| formula | space group | case | theory | remark | on-site IFC of Er (softest axis) [eV/Å²] | on-site force constant of Er along the intermediate principal axis [eV/Å²] | on-site IFC of Er (stiffest axis) [eV/Å²] |
|---|---|---|---|---|---|---|---|
| 4H-SiC | P63mc | Er on C's site, 4H polytype, quasi-cubic (k) C site, charge +3, Er relaxed off the site, like an interstitial beside a vacancy | PBEsol | from a small supercell, whose images affect the defect strongly; sensitive to a small gap between the defect's levels | 9.4 | 15.8 | 35.2 |